[HSE06] B2 NiMn (Pm-3m, no. 221), -0.5% biaxial strain parallel to (001): calculated bandgap = 0.00 eV [expt.: unstrained NiMn (L1_0, P4/mmm): band gap = 0 eV (a metal, no gap)]
[r2SCAN] α-TiPt, -1% biaxial strain parallel to (100): calculated bandgap = 0.00 eV
[GW (G₀W₀@HSE06)] Rb2CuAuCl2Br4 (I4/mmm), at 0.5 GPa: calculated bandgap = 1.19 eV
[HSE12] CaIrAl4Si2 (P4/mmm), +2.4% shear strain between [100] and [001]: calculated bandgap = 0.00 eV
[TM] Pb2SnSiSb4 (I-4), at 3 GPa: calculated bandgap = 0.00 eV
[r2SCAN] Be2GeSiAs4 (P1, no. 1): calculated bandgap = 0.31 eV
[HSE06] B5N4P (I-4m2, no. 119): calculated bandgap = 1.38 eV
[HISS] CaLaNi2Pb2 (P-3m1, no. 164): calculated bandgap = 0.00 eV
[WC] MgCd2Hg2Te5 (Cm, no. 8): calculated bandgap = 0.43 eV
[rev-vdW-DF2] Cd2SSe (P4/nmm): calculated bandgap = 0.00 eV
[HSE06+D3(BJ)] IrSnSe4 (P2/m, no. 10): calculated bandgap = 0.00 eV
[HSE06] Sc2RuIr (Fm-3m): calculated bandgap = 0.00 eV
[HISS] CrCo4Ga3 (P4/mmm), at 16 GPa: calculated bandgap = 0.00 eV
[vdW-DF-C09] Sr3MgFe2O9 (P-3m1, no. 164), -3% biaxial strain parallel to (0001): calculated bandgap = 0.47 eV
[evGW0@r2SCAN] Sc2P2Se3Te3 (Pm), at 4 GPa (remark: doubtful): calculated bandgap = 0.42 eV
[PBEsol] FeAu (R-3m, no. 166): calculated bandgap = 0.00 eV